| crystal | symmetry | case | functional | result |
|---|---|---|---|---|
| Sr$_{2}$V$_{0.25}$Sn$_{0.75}$O$_{4}$ | I4/mmm, No. 139 | random mixed crystal | r2SCAN+U | average sphere-integrated spin moment magnitude per V atom 0.79 μB |
| Ni0.254Co0.746 | Fm-3m | random alloy | r²SCAN | average sphere-integrated spin moment magnitude per Co atom 1.96 μB; average sphere-integrated spin moment magnitude per Ni atom 0.74 μB |
| V$_{0.5}$Hf$_{0.5}$N | Fm-3m, No. 225 | random mixed crystal | r²SCAN | average sphere-integrated spin moment magnitude per V atom 1.58 μB |
| Hf0.25Cr0.75N | Fm-3m | random alloy | r²SCAN | average sphere-integrated spin moment magnitude per Cr atom 2.41 μB |
| Mn$_{0.5}$Sc$_{0.5}$Se | Fm-3m, No. 225 | random mixed crystal | r²SCAN | average sphere-integrated spin moment magnitude per Mn atom 4.29 μB; average sphere-integrated spin moment magnitude per Sc atom 0.10 μB |
| Cr$_{0.278}$Nb$_{0.722}$Si$_{2}$ | P6$_{2}$22, No. 180 | random mixed crystal | r²SCAN | average sphere-integrated spin moment magnitude per Cr atom 0.96 μB |
| Lu0.5Y0.5VO3 | Pnma | random alloy | r2SCAN+U | average sphere-integrated spin moment magnitude per V atom 1.52 μB |
| Y$_{0.25}$Lu$_{0.75}$NiO$_{3}$ | P2$_{1}$/c, No. 14 | random mixed crystal | r2SCAN+U | average sphere-integrated spin moment magnitude per Ni atom 1.06 μB |